First-principles data

Within DFT (PBEsol), ordered CdSe0.2Te0.8 (space group Imm2) is found to have a hole effective mass (harmonic mean over directions) of 0.140 m₀, a VRH shear modulus G of 14.35 GPa, a polycrystalline Young's modulus (Hill) of 38.75 GPa, a Poisson's ratio from the Hill-averaged bulk and shear moduli of 0.350 and a polycrystalline longitudinal elastic wave velocity vl of 3.269 km/s.
The (010) surface of Rb2CaZn2S4 (space group C2/m) (5.9 Å film) was studied in DFT (PBEsol), where its CBM depth below vacuum equals 2.74 eV.
A sheet of MnNiS4 (space group C2/m) (2 layers) was studied in PBEsol+SOC, where its density of states within about 0.2 eV of the Fermi energy equals 0.395 states/eV per atom, its max. atomic spin moment ms equals 2.729 Bohr magnetons and its magnitude of the largest atomic orbital magnetic moment equals 0.003 Bohr magnetons.
Se substituting for O (site 1 of 2) in MgY2HfO6 (space group R3) (1 in 24) was studied in hybrid DFT (HSE06) (remark: doubtful: two programs disagree under PBEsol), where its energy of substitution equals 5.26 eV.
A (110) slab of IrPtSi (iridium platinum silicide) (space group F-43m) (9.9 Å thin film) was studied in DFT (PBEsol), where its E_vac − EF equals 5.15 eV.
A (101) slab of EuFe2Si2 (europium iron silicide) (space group I4/mmm) (10.9 Å thin film) was studied in DFT (PBEsol), where its average nearest-neighbor distance ⟨dNN⟩ equals 2.352 angstrom, its film thickness t from the outermost nuclear positions equals 10.11 angstrom and its min. internuclear distance equals 2.203 angstrom.
Within hybrid DFT (HSE06), the (10-10) surface of Y3AsS2 (space group P-3m1) (13.6 Å film) is found to have an E_vac − EF of 3.41 eV.
Nb2MoVS8 (niobium molybdenum vanadium sulfide) (space group Pmm2) was studied in r2SCAN+D3(BJ), where its density of states within about 0.4 eV of the Fermi energy equals 0.353 states/eV per atom, its electron spin polarization in an energy window around EF equals -18.07 % and its max. atomic spin moment ms equals 1.227 Bohr magnetons.
Within WC, gold substituting for lutetium (Au_Lu) in LuVO4 (lutetium vanadium oxide) (space group C2/c) (on 1 of 4 sublattice sites) (remark: doubtful: it includes the strain energy of another functional's geometry) is found to have an energy of substitution of 11.89 eV.
A (010) slab of Hf2N2O (space group P21/m) (5.1 Å thin film) was studied in DFT (r2SCAN), where its surface energy γ equals 2.17 J m⁻².
A thin film exposing the (110) face of intermetallic Ba2SrZn (~8 Å thick, outermost Ba replaced by Ca) was studied in optB88-vdW, where its density of states within about 0.2 eV of the Fermi energy equals 1.145 states/eV per atom.
Within DFT (PBEsol), a (010) slab of YSc2PtGa3Ge2 (space group Amm2) (11.9 Å thin film) is found to have a surface energy γ of 1.04 J m⁻².
The (010) surface of Pb3SnSe2Te2 (space group Cm) (8.8 Å film) was studied in HISS, where its calculated E_gap equals 1.49 eV.
Ge substituting for Se in zinc-blende ZnSe (space group F-43m) (1 in 16) was studied in DFT (PBEsol) (remark: doubtful: the moment doesn't fit the electron count, so bands are partly filled on this k-mesh), where its total spin magnetic moment of the cell equals 0.889 Bohr magnetons and its max. atomic spin moment ms equals 0.187 Bohr magnetons.
Within DFT (LDA), a (110) slab of intermetallic ScCo (space group Pm-3m) (6.5 Å thin film) (remark: doubtful) is found to have an E_vac − EF of 4.33 eV.
Within DFT (PBEsol), Cu5O8 (copper oxide) (space group F-43m) is found to have a density of states within about 0.4 eV of the Fermi energy of 0.759 states/eV per atom, an electron spin polarization in an energy window around EF of 45.26 %, a VRH shear modulus G of 34.57 GPa, a polycrystalline Young's modulus (Hill) of 94.96 GPa, a second-order elastic constant C11 of 148.9 GPa and a second-order elastic constant C12 of 113.3 GPa.
Within TM, HoMn2Si2 (holmium manganese silicide) (space group I4/mmm) is found to have a density of states within about 0.4 eV of the Fermi energy of 0.919 states/eV per atom, an electron spin polarization in an energy window around EF of -47.34 % and a max. atomic spin moment ms of 3.783 Bohr magnetons.
intermetallic Ta5Mo2 (space group I4/mmm) was studied in MACE-MPA-0 (machine-learned potential) (remark: without LO-TO splitting), where its highest Γ-point phonon frequency equals 214 1/cm.
A neutral Bi-on-Cu antisite in Cs5CuBi2 (space group R-3m) (32-atom cell, from the pure elements) was studied in DFT (PBEsol) (remark: doubtful), where its E_form equals 0.22 eV.
WMo4Si3 (tungsten molybdenum silicide) (space group I4/mcm) was studied in PET-OMat-S (machine-learned potential), where its softest optical mode frequency at q = 0 (negative if unstable) equals 103.7 1/cm.
A (010) slab of HfGeO4 (space group P21212) (10.0 Å thin film) was studied in DFT (r2SCAN), where its calculated E_gap equals 3.52 eV.
Ca6Sc2Cu3Au5 (space group I4mm) was studied in DFT (r2SCAN), where its formation enthalpy equals -0.54 eV atom⁻¹.
The (110) surface of Fe4Co5 (space group I4/mmm) (11.9 Å film) was studied in EV93, where its E_vac − EF equals 4.27 eV.
Aluminum substituting for indium (Al_In) (next to 4 S) in ordered In3Se1.5S2.5 (space group R3m) (on 1 of 12 sublattice sites) was studied in DFT (r2SCAN), where its density of states within about 0.4 eV of the Fermi energy equals 0.215 states/eV per atom.
Within DFT (PBEsol), intermetallic Co3Ir3Cu2Al6 (space group Pm) is found to have an average distance from Co to its 12 nearest neighbors of 2.625 angstrom and an average distance from Ir to its 12 nearest neighbors of 2.633 angstrom.
A neutral Al-on-Sb antisite in Zr4AlC2Sb (space group P-6m2) (32-atom cell) was studied in DFT (r2SCAN), where its density of states within about 0.4 eV of the Fermi energy equals 0.355 states/eV per atom.
Oxygen substituting for nitrogen (O_N) in InGaNSb (space group Pmn21) (on 1 of 8 sublattice sites) was studied in r2SCAN-L, where its density of states within about 0.4 eV of the Fermi energy equals 0.205 states/eV per atom.
Within DFT (PBEsol), Sn2Ge2Si9C (space group Cm) is found to have a formation enthalpy of 0.17 eV atom⁻¹.
Within r2SCAN+SOC, Cu substituting for Sn in SnHg3S4 (space group I-42m) (1 in 4) is found to have a calculated HOMO-LUMO gap of 0.000 eV.
Within hybrid DFT (HSE06), a (100) slab of Ni5Zn2As (nickel zinc arsenide) (space group I4/mmm) (9.0 Å thin film) is found to have a calculated E_gap of 0.00 eV.
Within hybrid DFT (HSE06), lead substituting for copper (Pb_Cu) in KCuS (potassium copper sulfide) (space group Pnma) (on 1 of 8 sublattice sites) is found to have a calculated widest band gap in the vicinity of the Fermi level of 1.149 eV, a calculated HOMO-LUMO gap of 0.804 eV, a total spin magnetic moment of the cell of 1 Bohr magnetons and a max. atomic spin moment ms of 0.198 Bohr magnetons.
A thin film exposing the (11-20) face of InAl2NAs2 (thickness ≈ 8 Å, indices referred to the ordered cell, Sb substituted for the outermost As) was studied in DFT (LDA), where its CBM depth below vacuum equals 4.37 eV.